First-principles data

- H-passivated Ge(111), neutral P atom on Ge's site, slab model with a 1.25 nm² lateral cell: RPBE//r²SCAN+rVV10 (remark: r2SCAN+rVV10 missed its lab check) segregation energy from the eighth atomic layer to the top atomic layer (negative if favourable) -0.07 eV, segregation energy from the eighth atomic layer to the second atomic layer (negative if favourable) 0.09 eV, segregation energy from the eighth atomic layer to the third atomic layer (negative if favourable) 0.12 eV, segregation energy from the eighth atomic layer to the fourth atomic layer (negative if favourable) 0.08 eV, segregation energy from the eighth atomic layer to the top atomic layer, with that site's H gone to the gas as ½ H2 (negative if favourable) -0.98 eV
- H-covered Si(111), neutral P atom on Si's site, 1.15 nm² cell: r²SCAN+rVV10 (remark: this method missed its lab check) segregation energy from the eighth atomic layer to the top atomic layer (negative if favourable) 0.17 eV, segregation energy from the eighth atomic layer to the second atomic layer (negative if favourable) -0.02 eV, segregation energy from the eighth atomic layer to the third atomic layer (negative if favourable) 0.02 eV, segregation energy from the eighth atomic layer to the fourth atomic layer (negative if favourable) 0.01 eV, segregation energy from the eighth atomic layer to the top atomic layer, with that site's H gone to the gas as ½ H2 (negative if favourable) -0.52 eV